Calculated properties

Within r²SCAN+rVV10, the band of the bend of OH bonded to two Zn (the lower in wavenumber of 2 such; one mode per cell) at the reacting site before the step O-H* + O-AlCl2* → (O)2AlCl* + HCl (earlier: AlCl3 monomer binds at O-H and loses Cl as HCl) on amorphous InGaZnO4 with 6.9 OH per nm² (1.2 nm² cell) (remark: such values missed their lab check in r2SCAN+rVV10; one small patch, and a learned potential made the glass; other bonds also changed, which the equation doesn't show) is found to have a vibrational frequency in the harmonic approximation of 719 cm^-1 and a harmonic frequency with H replaced by D of 529 cm^-1.
Within PBEsol at r²SCAN's lattice, B on C's site next to interstitial F in 4H-SiC (P63mc) (4H polytype, charge +1, Cs symmetry, local vibrational mode: the highest of 2, mainly a stretch of F-B) (remark: may lie within the host's longitudinal optical band) is found to have a vibrational frequency in the harmonic approximation of 1001 cm^-1.
Within r²SCAN+rVV10, a loss peak (mostly the antisymmetric C-H stretch of CH3 bonded to N) in the infrared difference spectrum (after less before, reacting groups only, field normal to the surface, 20 cm-1 line width) of the step O-H* + O-Hf(C5H5)(NMe2)2* → (O)2Hf(C5H5)(NMe2)* + HNMe2 (earlier: HfCp(NMe2)3 binds at O-H and loses NMe2 as HNMe2) on a-SiO2 with 4.1 surface OH sites per nm² (in-plane cell area of 1.5 nm²) (remark: such values missed their lab check in r2SCAN+rVV10; one small patch, and a learned potential made the glass; the product may have lower forms) is found to have a vibrational frequency in the harmonic approximation of 3109 cm^-1.
The band of the Si-N stretch of NH2 bonded to Si (mixed with the motion of the slab's own bonds; 4 modes per cell) at the reacting site before the step N-H* + HfCl4 → N-HfCl3* + HCl on amorphous Si3N4 surface carrying 4.3 × 10¹⁴ NH2/cm² and 4.3 × 10¹⁴ NH/cm² (in-plane cell area of 1.2 nm²) was studied in PBEsol (remark: such values missed their lab check in r2SCAN+rVV10; one small patch, and a learned potential made the glass), where its intensity-weighted band centre (harmonic) equals 781 cm^-1.
The band of the C-H stretch of CH3 bonded to Si and W (mixed with the antisymmetric C-H stretch of CH3 bonded to N; the higher in wavenumber of 2 such; 2 modes per cell) at the reacting site after the step SiMe3(NMe2) → SiMe3* + NMe2* on W(110) (clean) (in-plane cell area of 1.1 nm²) was studied in r²SCAN+rVV10 (remark: such values missed their lab check in r2SCAN+rVV10; the product may have lower forms), where its intensity-weighted band centre (harmonic) equals 3023 cm^-1, its Morse-estimated fundamental ν01 equals 2891 cm^-1 and its harmonic frequency with H replaced by D equals 2193 cm^-1.
Within r²SCAN+rVV10, the band of the O-H stretch of hydrogen-bonded OH bonded to two Al (the lower in wavenumber of 2 such; one mode per cell) at the reacting site before the step O-SiMe3* + Al2Me6 → O-Al2Me5* + SiMe4 (earlier: SiMe3(NMe2) binds at O-H and loses NMe2 as HNMe2) on hydroxylated α-Al2O3(0001) surface with 15.3 bridging OH groups per nm² (in-plane cell area of 1.4 nm²) (remark: such values missed their lab check in r2SCAN+rVV10) is found to have a vibrational frequency in the harmonic approximation of 3595 cm^-1 and a harmonic frequency with H replaced by D of 2617 cm^-1.
A Ga-site vacancy adjacent to a Si-for-Ga substitution in hexagonal gallium(III) nitride (charge -2, C1 symmetry, local vibrational mode: the 3rd highest of 6 found about its light atoms, mainly a stretch of N-Si) was studied in HSE06 at r²SCAN's lattice (remark: the defect has a further local mode, which wasn't calculated; may lie within the host's longitudinal optical band), where its vibrational frequency in the harmonic approximation equals 762 cm^-1.
Within r²SCAN, Sn at a substitutional site adjacent to O at a substitutional site in cubic diamond (carbon) (charge -2, C1 but nearly Cs symmetry, further mode above the host's phonon bands: the only one, largest on a C with 4 C as neighbours) is found to have a vibrational frequency in the harmonic approximation of 1407 cm^-1.